Calculated properties

r²SCAN gives K3YSb2O6 in P-3m1 a nearest-neighbour bond length d(Sb–O) of 1.93 angstrom, a nearest-neighbour bond length d(Y–O) of 2.26 angstrom and a nearest-neighbour bond length d(K–O) of 2.85 angstrom.
r²SCAN gives PdIrLa<sub>2</sub>As<sub>2</sub>O<sub>2</sub> in P-4m2 a nearest-neighbour bond length d(La–O) of 2.40 angstrom, a nearest-neighbour bond length d(Ir–As) of 2.47 angstrom and a nearest-neighbour bond length d(Pd–As) of 2.47 angstrom.
r²SCAN+rVV10 gives Y<sub>2</sub>CaSe<sub>4</sub> in Pnma a nearest-neighbour bond length d(Y–Se) of 2.82 angstrom and a nearest-neighbour bond length d(Ca–Se) of 2.97 angstrom.
r²SCAN+rVV10 predicts that BaDy2Te4 in Pnma has a nearest-neighbour bond length d(Dy–Te) of 3.03 angstrom and a nearest-neighbour bond length d(Ba–Te) of 3.52 angstrom.
r²SCAN+U+rVV10 predicts that VSrCs<sub>2</sub>Cl<sub>6</sub> in Fm-3m has a nearest-neighbour bond length d(V–Cl) of 2.49 angstrom, a nearest-neighbour bond length d(Sr–Cl) of 2.81 angstrom and a nearest-neighbour bond length d(Cs–Cl) of 3.75 angstrom.
r²SCAN+U gives CrPbKF<sub>6</sub> in P-31c a nearest-neighbour bond length d(Cr–F) of 1.92 angstrom, a nearest-neighbour bond length d(Pb–F) of 2.48 angstrom and a nearest-neighbour bond length d(K–F) of 2.57 angstrom.
r²SCAN gives Ga<sub>2</sub>La<sub>5</sub> in Ibam a nearest-neighbour bond length d(La–Ga) of 3.14 angstrom.
r²SCAN+rVV10 predicts that Rb6BaBr8 in Fm-3m has a nearest-neighbour bond length d(Ba–Br) of 3.20 angstrom and a nearest-neighbour bond length d(Rb–Br) of 3.43 angstrom.
r²SCAN predicts that AuBaO<sub>2</sub> in P6<sub>3</sub>/mmc has a nearest-neighbour bond length d(Au–O) of 1.91 angstrom and a nearest-neighbour bond length d(Ba–O) of 2.68 angstrom.
r²SCAN+rVV10 predicts that AuCs<sub>4</sub>H<sub>2</sub>Cl in P2/m has a nearest-neighbour bond length d(Cs–H) of 3.17 angstrom, a nearest-neighbour bond length d(Cs–Cl) of 3.45 angstrom and a nearest-neighbour bond length d(Cs–Au) of 3.50 angstrom.
r²SCAN gives HfTi2Al in P4/mmm a nearest-neighbour bond length d(Hf–Ti) of 2.93 angstrom and a nearest-neighbour bond length d(Ti–Al) of 2.93 angstrom.
r²SCAN gives VZrNaO<sub>5</sub> in C2/c a nearest-neighbour bond length d(V–O) of 1.71 angstrom, a nearest-neighbour bond length d(Zr–O) of 2.01 angstrom and a nearest-neighbour bond length d(Na–O) of 2.26 angstrom.
r²SCAN gives Cm<sub>3</sub>AsS<sub>5</sub>Cl<sub>2</sub> in Cc a nearest-neighbour bond length d(As–S) of 2.27 angstrom, a Cm–S nearest-neighbor distance of 2.77 angstrom and a Cm–Cl nearest-neighbor distance of 2.82 angstrom.
r²SCAN+rVV10 predicts that C<sub>13</sub>H<sub>10</sub>BF<sub>2</sub>N<sub>3</sub> in Cc has a nearest-neighbour bond length d(H–N) of 1.01 angstrom, a nearest-neighbour bond length d(C–H) of 1.08 angstrom, a nearest-neighbour bond length d(C–N) of 1.34 angstrom, a first-neighbor distance r(C–C) of 1.39 angstrom and a nearest-neighbour bond length d(B–F) of 1.40 angstrom.
r²SCAN gives Mg2TiFeRh4 in P4/mmm a nearest-neighbour bond length d(Fe–Rh) of 2.63 angstrom, a nearest-neighbour bond length d(Mg–Rh) of 2.63 angstrom and a nearest-neighbour bond length d(Ti–Rh) of 2.65 angstrom.
r²SCAN gives Co<sub>2</sub>Zr<sub>6</sub>N in P2<sub>1</sub>/c a nearest-neighbour bond length d(Zr–N) of 2.24 angstrom and a nearest-neighbour bond length d(Zr–Co) of 2.52 angstrom.
r²SCAN gives dinickel boride in P-1 a first-neighbor distance r(B–B) of 1.81 angstrom and a nearest-neighbour bond length d(Ni–B) of 1.99 angstrom.
r²SCAN gives SnGa<sub>3</sub>Ir<sub>4</sub>Sr<sub>2</sub> in P-4m2 a nearest-neighbour bond length d(Ir–Ga) of 2.51 angstrom, a nearest-neighbour bond length d(Ir–Sn) of 2.60 angstrom and a nearest-neighbour bond length d(Sr–Ir) of 3.27 angstrom.
r²SCAN predicts that AlGa<sub>2</sub>Y in Cmcm has a first-neighbor distance r(Ga–Ga) of 2.54 angstrom, a nearest-neighbour bond length d(Ga–Al) of 2.67 angstrom and a nearest-neighbour bond length d(Y–Ga) of 2.99 angstrom.
r²SCAN+U gives KCaPuCl6 in P-31c a nearest-neighbour bond length d(Ca–Cl) of 2.74 angstrom, a nearest-neighbour bond length d(Pu–Cl) of 2.74 angstrom and a nearest-neighbour bond length d(K–Cl) of 3.17 angstrom.
r²SCAN+rVV10 gives HgTlKSe<sub>2</sub> in Pccm a nearest-neighbour bond length d(Hg–Se) of 2.44 angstrom, a nearest-neighbour bond length d(K–Se) of 3.26 angstrom and a nearest-neighbour bond length d(Tl–Se) of 3.26 angstrom.
r²SCAN gives Nb<sub>6</sub>TiHf in Cmmm a nearest-neighbour bond length d(Ti–Nb) of 2.82 angstrom, a first-neighbor distance r(Nb–Nb) of 2.85 angstrom and a nearest-neighbour bond length d(Hf–Nb) of 2.89 angstrom.
r²SCAN gives IrRuScSi<sub>2</sub> in I-4m2 a nearest-neighbour bond length d(Ir–Si) of 2.35 angstrom, a nearest-neighbour bond length d(Ru–Si) of 2.35 angstrom and a nearest-neighbour bond length d(Sc–Si) of 3.10 angstrom.
r²SCAN predicts that Y2PdPt in P21/m has a nearest-neighbour bond length d(Pd–Pt) of 2.89 angstrom, a nearest-neighbour bond length d(Y–Pd) of 2.90 angstrom and a nearest-neighbour bond length d(Y–Pt) of 2.91 angstrom.